Relaxed structures from a DFT study of S on C's site next to a vacancy of Si in SiC (P63mc)

They can include metastable forms and reference structures, such as a clean host or a free molecule. Learned potentials proposed many of the starting structures, and made any amorphous part.

A periodic cell (C199SSi199, charge +1, net moment 1 μB), relaxed in HSE06:
399
Lattice="15.3638 0 0 -7.6819 13.3055 0 0 0 20.1123" pbc="T T T"
Si 10.757 2.66 -0.001
C 3.255 0.112 1.801
C 9.215 10.433 1.809
C 6.162 0.001 1.883
C 9.221 0.002 1.883
C 12.289 -0.001 1.886
C -1.537 2.664 1.886
C 1.548 2.691 1.883
C 4.62 2.678 1.882
C 7.686 2.661 1.884
C 10.761 2.658 1.887
C 0 5.328 1.886
C 3.079 5.331 1.883
C 6.149 5.321 1.883
C 9.22 5.319 1.884
C 12.291 5.319 1.883
C -4.601 7.969 1.884
C -1.537 7.984 1.885
C 1.536 7.984 1.885
C 4.605 7.974 1.883
C 7.673 7.966 1.883
C -3.071 10.643 1.884
C -0.001 10.644 1.885
C 3.068 10.642 1.886
C 6.127 10.621 1.884
S -7.433 13.166 1.967
Si 3.081 1.8 2.526
Si 6.149 1.775 2.514
Si 9.218 1.775 2.516
Si 12.288 1.776 2.529
Si 4.615 4.445 2.516
Si 7.684 4.434 2.514
Si 10.754 4.435 2.516
Si -1.541 4.455 2.52
Si 1.547 4.467 2.518
Si -3.069 7.093 2.516
Si -0.002 7.103 2.516
Si 3.07 7.098 2.516
Si 6.141 7.087 2.517
Si 9.22 7.092 2.515
Si -4.592 9.749 2.523
Si 4.588 9.733 2.518
Si 7.664 9.737 2.529
Si -1.536 9.757 2.516
Si 1.53 9.756 2.516
Si -3.059 12.408 2.52
Si 0.005 12.417 2.516
Si 3.054 12.413 2.52
Si 0.015 1.941 2.585
Si 6.011 12.323 2.585
C -0.008 1.797 4.433
C 3.07 1.783 4.409
C 6.144 1.775 4.406
C 9.216 1.775 4.407
C 12.289 1.775 4.415
C -1.54 4.441 4.409
C 1.536 4.441 4.408
C 4.608 4.439 4.407
C 7.68 4.436 4.406
C 10.753 4.436 4.407
C -3.074 7.097 4.407
C -0.002 7.099 4.407
C 3.07 7.098 4.407
C 6.141 7.094 4.407
C 9.216 7.096 4.406
C -4.609 9.755 4.408
C -1.539 9.759 4.407
C 1.533 9.758 4.407
C 4.604 9.755 4.409
C 7.672 9.753 4.411
C -3.073 12.418 4.406
C -0.002 12.419 4.407
C 3.066 12.419 4.409
C 6.121 12.413 4.433
C -6.157 12.42 4.63
Si 3.088 0.012 5.03
Si 6.145 0.002 5.029
Si 9.21 0.002 5.033
Si 1.546 2.674 5.049
Si 4.612 2.667 5.031
Si 7.679 2.663 5.03
Si 10.747 2.665 5.034
Si -0.002 5.329 5.034
Si 3.074 5.327 5.033
Si 6.145 5.322 5.031
Si 9.215 5.323 5.03
Si 12.285 5.327 5.033
Si -1.539 7.986 5.031
Si 1.534 7.985 5.031
Si 4.606 7.979 5.033
Si 7.678 7.976 5.032
Si 10.753 7.981 5.03
Si -3.075 10.645 5.032
Si -0.004 10.645 5.03
Si 3.066 10.642 5.034
Si 6.138 10.628 5.05
Si 9.215 10.621 5.033
Si 12.268 0.006 5.051
Si 15.338 0.014 5.053
Si 13.81 2.678 5.051
C 3.076 0.006 6.924
C 6.144 0.001 6.914
C 9.215 0.001 6.916
C 12.283 0.003 6.926
C 15.347 0.009 6.934
C 1.535 2.665 6.923
C 4.608 2.664 6.915
C 7.68 2.662 6.914
C 10.751 2.663 6.917
C 13.821 2.666 6.926
C -0.002 5.324 6.916
C 3.071 5.324 6.916
C 6.144 5.323 6.915
C 9.216 5.323 6.915
C 12.288 5.324 6.916
C -1.539 7.985 6.915
C 1.534 7.984 6.915
C 4.607 7.983 6.916
C 7.679 7.981 6.916
C 10.752 7.983 6.915
C -3.075 10.646 6.915
C -0.003 10.645 6.914
C 3.07 10.645 6.916
C 6.141 10.643 6.924
C 9.214 10.636 6.926
Si 1.535 0.889 7.549
Si 4.612 0.891 7.549
Si 7.679 0.888 7.545
Si 6.145 3.55 7.545
Si 9.214 3.55 7.546
Si 3.075 3.551 7.549
Si -1.539 6.212 7.546
Si 1.535 6.211 7.546
Si 4.608 6.209 7.546
Si 7.68 6.208 7.546
Si 10.752 6.21 7.546
Si -3.075 8.871 7.544
Si -0.003 8.872 7.545
Si 3.07 8.87 7.546
Si 6.143 8.866 7.55
Si -4.612 11.532 7.544
Si -1.539 11.533 7.544
Si 1.532 11.532 7.546
Si 7.679 11.53 7.549
Si 10.746 0.89 7.551
Si 13.814 0.894 7.561
Si -0.003 3.553 7.551
Si 12.284 3.554 7.551
Si 9.216 8.864 7.551
Si 4.603 11.531 7.551
C 1.534 0.888 9.437
C 4.61 0.889 9.438
C 7.68 0.888 9.435
C 10.751 0.889 9.439
C 13.822 0.89 9.445
C -0.002 3.55 9.438
C 3.072 3.549 9.437
C 6.145 3.549 9.435
C 9.216 3.549 9.436
C 12.288 3.55 9.439
C -1.538 6.21 9.435
C 1.535 6.21 9.435
C 4.608 6.21 9.435
C 7.681 6.209 9.435
C 10.753 6.21 9.435
C -3.075 8.871 9.434
C -0.002 8.871 9.435
C 3.071 8.871 9.436
C 6.144 8.87 9.438
C 9.217 8.868 9.439
C -4.611 11.532 9.435
C -1.538 11.532 9.434
C 1.534 11.532 9.435
C 4.606 11.532 9.439
C 7.68 11.532 9.438
Si 3.072 0.001 10.056
Si 6.145 0 10.057
Si 9.215 0.001 10.058
Si 12.286 0.001 10.061
Si 15.361 0.001 10.058
Si -1.54 2.665 10.061
Si 1.535 2.663 10.057
Si 4.609 2.663 10.058
Si 7.68 2.662 10.057
Si 10.751 2.663 10.059
Si -3.075 5.324 10.058
Si -0.002 5.325 10.057
Si 3.072 5.324 10.057
Si 6.145 5.322 10.057
Si 9.217 5.323 10.057
Si -4.61 7.983 10.057
Si -1.538 7.984 10.056
Si 1.534 7.984 10.057
Si 4.607 7.983 10.057
Si 7.68 7.982 10.058
Si -6.146 10.644 10.056
Si -3.074 10.645 10.055
Si -0.002 10.645 10.056
Si 3.07 10.644 10.057
Si 6.143 10.644 10.058
C -0.001 0.001 11.942
C 3.073 0 11.94
C 6.146 0 11.941
C 9.217 0 11.943
C 12.289 0 11.945
C -1.538 2.663 11.945
C 1.536 2.662 11.942
C 4.609 2.662 11.942
C 7.682 2.661 11.942
C 10.754 2.662 11.944
C -3.073 5.323 11.943
C -0.001 5.324 11.942
C 3.072 5.323 11.941
C 6.145 5.322 11.941
C 9.218 5.322 11.942
C -4.609 7.983 11.942
C -1.537 7.984 11.941
C 1.535 7.984 11.942
C 4.608 7.983 11.941
C 7.681 7.982 11.942
C -6.146 10.644 11.941
C -3.073 10.644 11.94
C -0.001 10.645 11.941
C 3.071 10.644 11.942
C 6.144 10.644 11.942
Si 0 1.775 12.568
Si 3.073 1.775 12.566
Si 6.146 1.774 12.569
Si 9.217 1.774 12.57
Si 12.29 1.775 12.57
Si -1.537 4.437 12.57
Si 1.536 4.437 12.567
Si 4.609 4.436 12.568
Si 7.682 4.435 12.57
Si 10.754 4.436 12.571
Si -3.072 7.097 12.569
Si -0.001 7.098 12.57
Si 3.072 7.097 12.569
Si 6.144 7.096 12.569
Si 9.218 7.096 12.569
Si -4.608 9.757 12.566
Si -1.536 9.757 12.568
Si 1.535 9.757 12.57
Si 4.607 9.756 12.568
Si 7.681 9.756 12.567
Si -6.145 12.418 12.566
Si -3.072 12.418 12.566
Si 0 12.418 12.569
Si 3.071 12.418 12.57
Si 6.144 12.418 12.568
C 0.001 1.775 14.46
C 3.074 1.775 14.458
C 6.147 1.774 14.46
C 9.219 1.774 14.462
C 12.291 1.774 14.462
C -1.535 4.436 14.462
C 1.537 4.438 14.459
C 4.609 4.437 14.46
C 7.682 4.435 14.461
C 10.756 4.435 14.463
C -3.071 7.095 14.461
C 0 7.097 14.462
C 3.072 7.097 14.461
C 6.145 7.096 14.46
C 9.219 7.095 14.461
C -4.606 9.756 14.457
C -1.535 9.757 14.46
C 1.536 9.757 14.462
C 4.607 9.756 14.459
C 7.682 9.756 14.458
C -6.144 12.418 14.458
C -3.07 12.417 14.457
C 0.002 12.417 14.46
C 3.072 12.417 14.462
C 6.146 12.418 14.46
Si 0.001 0 15.071
Si 3.078 -0.001 15.07
Si 6.149 -0.001 15.077
Si 9.219 0 15.081
Si 12.29 -0.001 15.076
Si -1.536 2.663 15.076
Si 1.539 2.666 15.071
Si 4.611 2.663 15.076
Si 7.683 2.661 15.081
Si 10.755 2.661 15.081
Si -3.072 5.322 15.081
Si 0.001 5.324 15.08
Si 3.074 5.324 15.08
Si 6.146 5.322 15.08
Si 9.219 5.322 15.081
Si -4.607 7.981 15.077
Si -1.536 7.983 15.081
Si 1.536 7.983 15.081
Si 4.609 7.982 15.08
Si 7.681 7.981 15.077
Si -6.142 10.641 15.07
Si -3.07 10.643 15.077
Si 0 10.644 15.081
Si 3.072 10.643 15.08
Si 6.143 10.641 15.072
C 3.081 -0.001 16.956
C 9.221 -0.001 16.969
C -1.535 2.664 16.965
C 1.54 2.669 16.958
C 4.612 2.665 16.962
C 7.684 2.661 16.968
C 10.757 2.66 16.97
C -3.071 5.321 16.969
C 0.001 5.323 16.968
C 3.074 5.324 16.968
C 6.147 5.322 16.967
C 9.22 5.321 16.968
C -4.605 7.98 16.963
C -1.535 7.983 16.969
C 1.537 7.983 16.969
C 4.609 7.982 16.968
C 7.681 7.98 16.963
C -6.14 10.638 16.957
C -3.07 10.643 16.965
C 0.001 10.644 16.968
C 3.073 10.643 16.968
C 6.141 10.639 16.959
C -7.679 13.304 16.966
C -1.53 13.304 16.962
C 4.608 13.303 16.965
Si 1.554 0.897 17.559
Si 4.621 0.891 17.581
Si 7.685 0.887 17.594
Si 10.754 0.887 17.595
Si 13.82 0.892 17.571
Si 6.149 3.549 17.594
Si 9.22 3.548 17.596
Si 12.291 3.549 17.595
Si 0.003 3.552 17.589
Si 3.078 3.551 17.591
Si -1.535 6.21 17.596
Si 1.538 6.21 17.595
Si 4.611 6.208 17.594
Si 7.684 6.207 17.594
Si 10.756 6.207 17.595
Si -3.071 8.869 17.594
Si 0.001 8.87 17.596
Si 3.073 8.869 17.595
Si 6.146 8.865 17.591
Si 9.221 8.86 17.583
Si -4.605 11.529 17.583
Si -1.535 11.531 17.594
Si 1.536 11.531 17.596
Si 4.608 11.528 17.59
Si 7.682 11.512 17.56
C 1.555 0.901 19.456
C 4.624 0.894 19.467
C 7.687 0.887 19.487
C 10.761 0.885 19.491
C 13.826 0.889 19.48
C 3.077 3.55 19.487
C 6.15 3.549 19.487
C 9.223 3.546 19.49
C 12.296 3.544 19.491
C 0.003 3.551 19.487
C -1.535 6.21 19.489
C 1.538 6.21 19.489
C 4.612 6.208 19.487
C 7.684 6.206 19.487
C 10.757 6.206 19.488
C -3.073 8.871 19.488
C 0 8.87 19.49
C 3.074 8.869 19.49
C 6.147 8.867 19.488
C 9.22 8.856 19.471
C -4.608 11.532 19.478
C -1.536 11.532 19.488
C 1.537 11.531 19.489
C 4.609 11.528 19.487
C 7.68 11.51 19.458
Si -7.664 13.297 19.9
Si 3.089 -0.001 20.078
Si 6.151 0 20.108
Si 9.22 -0.001 20.108
Si -1.529 2.669 20.104
Si 1.541 2.675 20.099
Si 4.616 2.663 20.107
Si 7.685 2.66 20.109
Si -3.071 5.323 20.108
Si 0.001 5.329 20.109
Si 3.076 5.326 20.108
Si 6.149 5.321 20.108
Si 9.221 5.32 20.11
Si -4.606 7.979 20.109
Si -1.536 7.985 20.11
Si 1.536 7.984 20.11
Si 4.608 7.979 20.108
Si 7.684 7.978 20.108
Si -6.135 10.635 20.082
Si -3.071 10.644 20.109
Si -0.001 10.644 20.11
Si 3.068 10.641 20.109
Si 6.137 10.635 20.1
Si 4.607 13.296 20.104

A periodic cell (C199SSi199, net moment 2 μB), relaxed in HSE06:
399
Lattice="15.3638 0 0 -7.6819 13.3055 0 0 0 20.1123" pbc="T T T"
Si 0.001 0.001 -0.002
Si 9.217 0.001 -0.002
Si 12.291 0.001 -0.002
Si -1.535 2.663 -0.002
Si 1.542 2.665 -0.001
Si 4.609 2.668 0.001
Si 7.676 2.665 -0.001
Si 10.753 2.663 -0.002
Si 3.078 5.32 0.001
Si 6.14 5.32 0.001
Si 4.609 7.977 -0.001
Si 3.072 10.643 -0.002
Si 6.145 10.643 -0.002
C 4.609 2.504 1.82
C 2.936 5.401 1.82
C 6.282 5.401 1.82
C 9.221 0 1.886
C 12.291 0.001 1.885
C 15.361 0 1.886
C 1.531 2.659 1.891
C 7.687 2.659 1.891
C 10.756 2.66 1.886
C 13.825 2.66 1.886
C -3.073 5.323 1.883
C -0.015 5.321 1.886
C 9.233 5.321 1.886
C -4.608 7.984 1.884
C -1.538 7.984 1.884
C 1.53 7.998 1.886
C 4.609 7.989 1.891
C 7.688 7.998 1.886
C -6.145 10.644 1.883
C -3.073 10.644 1.884
C -0.001 10.644 1.883
C 3.073 10.647 1.886
C 6.145 10.647 1.886
C -4.618 13.294 1.886
C -1.528 13.294 1.886
Si -0.001 1.774 2.511
Si 3.077 1.78 2.499
Si 6.141 1.78 2.499
Si 9.219 1.774 2.511
Si 12.291 1.773 2.512
Si -1.542 4.435 2.509
Si 1.543 4.436 2.499
Si 7.675 4.436 2.499
Si 10.759 4.435 2.509
Si -3.073 7.097 2.509
Si 0.001 7.096 2.507
Si 3.075 7.09 2.499
Si 6.142 7.09 2.499
Si 9.217 7.096 2.507
Si -4.609 9.758 2.509
Si -1.537 9.758 2.509
Si 1.535 9.763 2.509
Si 4.609 9.759 2.511
Si 7.683 9.763 2.509
Si -6.149 12.415 2.509
Si -3.073 12.42 2.507
Si 0.003 12.415 2.509
Si 3.074 12.42 2.512
Si 6.144 12.42 2.512
S 4.609 4.436 4.148
C -0.003 1.773 4.407
C 3.056 1.751 4.409
C 6.162 1.751 4.409
C 9.22 1.773 4.407
C 12.291 1.773 4.406
C -1.546 4.433 4.405
C 1.508 4.433 4.409
C 7.71 4.433 4.409
C 10.764 4.433 4.405
C -3.073 7.096 4.405
C -0.003 7.098 4.406
C 3.061 7.123 4.409
C 6.157 7.123 4.409
C 9.221 7.098 4.406
C -4.61 9.758 4.405
C -1.536 9.758 4.405
C 1.534 9.767 4.405
C 4.609 9.761 4.407
C 7.684 9.767 4.405
C -6.153 12.412 4.405
C -3.073 12.415 4.406
C 0.007 12.412 4.405
C 3.074 12.42 4.406
C 6.144 12.42 4.406
Si 9.221 -0.001 5.027
Si 12.291 0.001 5.027
Si 15.361 -0.001 5.027
Si 1.527 2.656 5.032
Si 7.691 2.656 5.032
Si 10.757 2.66 5.027
Si 13.824 2.66 5.027
Si -3.073 5.323 5.027
Si -0.027 5.325 5.027
Si 9.245 5.325 5.027
Si -4.606 7.986 5.025
Si -1.54 7.986 5.025
Si 1.52 8.006 5.027
Si 4.609 7.994 5.032
Si 7.698 8.006 5.027
Si -6.145 10.644 5.027
Si -3.073 10.641 5.025
Si -0.001 10.644 5.027
Si 3.073 10.648 5.027
Si 6.145 10.648 5.027
Si -4.621 13.281 5.027
Si -1.525 13.281 5.027
Si 4.609 2.485 5.08
Si 2.92 5.411 5.08
Si 6.298 5.411 5.08
C -0.001 0 6.914
C 9.219 0 6.914
C 12.291 0 6.914
C -1.538 2.661 6.914
C 1.533 2.66 6.916
C 4.609 2.652 6.928
C 7.685 2.66 6.916
C 10.755 2.661 6.914
C -3.073 5.323 6.914
C -0.005 5.324 6.916
C 3.064 5.328 6.928
C 6.154 5.328 6.928
C 9.223 5.324 6.916
C -4.608 7.984 6.914
C -1.538 7.984 6.914
C 1.533 7.987 6.916
C 4.609 7.987 6.916
C 7.685 7.987 6.916
C -6.146 10.645 6.914
C -3.073 10.644 6.914
C 0 10.645 6.914
C 3.072 10.646 6.914
C 6.145 10.646 6.914
C -4.611 13.301 6.916
C -1.535 13.301 6.916
Si 1.534 0.883 7.546
Si 7.684 0.883 7.546
Si 10.755 0.887 7.543
Si 13.826 0.887 7.543
Si -0.005 3.549 7.546
Si 3.063 3.543 7.547
Si 6.155 3.543 7.547
Si 9.223 3.549 7.545
Si 12.291 3.549 7.544
Si -1.541 6.212 7.546
Si 4.609 6.221 7.547
Si 10.759 6.212 7.546
Si -3.073 8.871 7.544
Si -0.004 8.873 7.546
Si 3.07 8.875 7.545
Si 6.148 8.875 7.545
Si 9.222 8.873 7.546
Si -4.61 11.527 7.546
Si -1.536 11.527 7.546
Si 1.536 11.532 7.544
Si 4.609 11.533 7.543
Si 7.682 11.532 7.544
Si 4.609 0.867 7.56
Si 1.518 6.22 7.56
Si 7.699 6.22 7.56
C 1.536 0.887 9.435
C 4.609 0.884 9.442
C 7.682 0.887 9.435
C 10.755 0.887 9.435
C 13.827 0.887 9.435
C -0.001 3.549 9.435
C 3.073 3.549 9.433
C 6.145 3.549 9.433
C 9.219 3.549 9.435
C 12.291 3.549 9.435
C -1.538 6.21 9.436
C 1.533 6.211 9.442
C 4.609 6.209 9.433
C 7.685 6.211 9.442
C 10.755 6.21 9.436
C -3.073 8.871 9.435
C -0.001 8.871 9.436
C 3.072 8.871 9.435
C 6.146 8.871 9.435
C 9.219 8.871 9.436
C -4.609 11.531 9.436
C -1.537 11.531 9.436
C 1.536 11.532 9.435
C 4.609 11.532 9.435
C 7.682 11.532 9.435
Si -0.001 0 10.058
Si 9.219 0 10.058
Si 12.291 0 10.057
Si -1.538 2.661 10.058
Si 1.534 2.66 10.058
Si 4.609 2.661 10.059
Si 7.684 2.66 10.058
Si 10.756 2.661 10.058
Si -3.073 5.322 10.058
Si -0.004 5.322 10.061
Si 3.072 5.323 10.059
Si 6.146 5.323 10.059
Si 9.222 5.322 10.061
Si -4.608 7.984 10.059
Si -1.538 7.984 10.059
Si 1.535 7.987 10.061
Si 4.609 7.986 10.058
Si 7.683 7.987 10.061
Si -6.146 10.645 10.058
Si -3.073 10.644 10.059
Si 0 10.645 10.058
Si 3.073 10.646 10.058
Si 6.145 10.646 10.058
Si -4.612 13.303 10.061
Si -1.534 13.303 10.061
C -0.001 0 11.942
C 3.072 0 11.943
C 6.146 0 11.943
C 9.218 0 11.942
C 12.291 0 11.942
C -1.537 2.661 11.942
C 1.536 2.662 11.941
C 4.609 2.661 11.94
C 7.682 2.662 11.941
C 10.755 2.661 11.942
C -3.073 5.323 11.942
C -0.001 5.322 11.943
C 3.072 5.323 11.94
C 6.145 5.323 11.94
C 9.219 5.322 11.943
C -4.609 7.984 11.942
C -1.537 7.984 11.942
C 1.536 7.985 11.943
C 4.609 7.984 11.941
C 7.682 7.985 11.943
C -6.146 10.645 11.942
C -3.073 10.645 11.942
C 0 10.645 11.942
C 3.073 10.645 11.942
C 6.145 10.645 11.942
Si -0.001 1.774 12.572
Si 3.072 1.774 12.572
Si 6.146 1.774 12.572
Si 9.219 1.774 12.572
Si 12.291 1.774 12.572
Si -1.538 4.435 12.572
Si 1.536 4.435 12.572
Si 4.609 4.436 12.571
Si 7.682 4.435 12.572
Si 10.755 4.435 12.572
Si -3.073 7.097 12.573
Si -0.001 7.097 12.573
Si 3.073 7.097 12.572
Si 6.145 7.097 12.572
Si 9.219 7.097 12.573
Si -4.61 9.758 12.573
Si -1.536 9.758 12.573
Si 1.536 9.759 12.572
Si 4.609 9.758 12.572
Si 7.682 9.759 12.572
Si -6.147 12.418 12.572
Si -3.073 12.418 12.573
Si 0.001 12.418 12.572
Si 3.073 12.419 12.572
Si 6.145 12.419 12.572
C -0.001 1.774 14.461
C 3.072 1.775 14.46
C 6.146 1.775 14.46
C 9.218 1.774 14.461
C 12.291 1.774 14.463
C -1.538 4.435 14.461
C 1.536 4.435 14.46
C 4.609 4.436 14.459
C 7.682 4.435 14.46
C 10.755 4.435 14.461
C -3.073 7.096 14.462
C 0 7.097 14.461
C 3.073 7.097 14.46
C 6.145 7.097 14.46
C 9.218 7.097 14.461
C -4.61 9.758 14.462
C -1.536 9.758 14.462
C 1.536 9.759 14.461
C 4.609 9.758 14.461
C 7.681 9.759 14.461
C -6.147 12.419 14.461
C -3.073 12.419 14.461
C 0.001 12.419 14.461
C 3.073 12.419 14.463
C 6.145 12.419 14.463
Si 0 0.001 15.085
Si 3.071 0 15.082
Si 6.147 0 15.082
Si 9.218 0.001 15.085
Si 12.291 0 15.085
Si -1.537 2.661 15.085
Si 1.536 2.662 15.084
Si 4.609 2.662 15.084
Si 7.682 2.662 15.084
Si 10.754 2.661 15.085
Si -3.073 5.322 15.084
Si -0.001 5.322 15.082
Si 3.073 5.322 15.084
Si 6.145 5.322 15.084
Si 9.219 5.322 15.082
Si -4.61 7.984 15.084
Si -1.536 7.984 15.084
Si 1.537 7.985 15.082
Si 4.609 7.984 15.084
Si 7.681 7.985 15.082
Si -6.146 10.645 15.084
Si -3.073 10.645 15.084
Si 0 10.645 15.084
Si 3.073 10.645 15.085
Si 6.145 10.645 15.085
C 0 0.001 16.97
C 3.07 -0.001 16.964
C 6.148 -0.001 16.964
C 9.218 0.001 16.97
C 12.291 0.001 16.97
C -1.537 2.661 16.97
C 1.536 2.661 16.967
C 4.609 2.661 16.964
C 7.682 2.661 16.967
C 10.754 2.661 16.97
C -3.073 5.322 16.969
C -0.002 5.321 16.964
C 3.072 5.323 16.964
C 6.146 5.323 16.964
C 9.22 5.321 16.964
C -4.609 7.984 16.968
C -1.537 7.984 16.968
C 1.536 7.986 16.964
C 4.609 7.984 16.967
C 7.682 7.986 16.964
C -6.146 10.645 16.969
C -3.073 10.645 16.968
C 0 10.645 16.969
C 3.073 10.645 16.97
C 6.145 10.645 16.97
Si 1.537 0.889 17.599
Si 4.609 0.884 17.592
Si 7.681 0.889 17.599
Si 10.754 0.888 17.599
Si 13.828 0.888 17.599
Si 0.001 3.549 17.599
Si 3.073 3.549 17.598
Si 6.145 3.549 17.598
Si 9.217 3.549 17.599
Si 12.291 3.549 17.599
Si -1.536 6.209 17.597
Si 1.533 6.211 17.591
Si 4.609 6.209 17.598
Si 7.684 6.211 17.592
Si 10.754 6.209 17.597
Si -3.073 8.871 17.597
Si 0.001 8.871 17.597
Si 3.073 8.869 17.599
Si 6.145 8.869 17.599
Si 9.217 8.871 17.597
Si -4.61 11.533 17.597
Si -1.536 11.533 17.597
Si 1.536 11.532 17.599
Si 4.609 11.532 17.599
Si 7.682 11.532 17.599
C 1.537 0.888 19.491
C 4.609 0.88 19.47
C 7.681 0.888 19.491
C 10.754 0.888 19.491
C 13.827 0.888 19.491
C 0.001 3.549 19.491
C 3.072 3.548 19.483
C 6.146 3.548 19.483
C 9.217 3.549 19.491
C 12.291 3.548 19.49
C -1.537 6.21 19.488
C 1.53 6.213 19.47
C 4.609 6.211 19.483
C 7.688 6.213 19.47
C 10.755 6.21 19.488
C -3.073 8.871 19.489
C 0 8.872 19.488
C 3.073 8.87 19.491
C 6.145 8.87 19.491
C 9.218 8.872 19.488
C -4.61 11.531 19.488
C -1.536 11.531 19.488
C 1.536 11.532 19.49
C 4.609 11.532 19.491
C 7.681 11.532 19.49
Si 3.077 0.003 20.108
Si 6.141 0.003 20.108
Si -3.073 5.324 20.108
Si 0.004 5.326 20.108
Si 9.214 5.326 20.108
Si -4.61 7.983 20.108
Si -1.536 7.983 20.108
Si 1.536 7.979 20.108
Si 7.682 7.979 20.108
Si -6.145 10.644 20.108
Si -3.073 10.645 20.108
Si -0.001 10.644 20.108
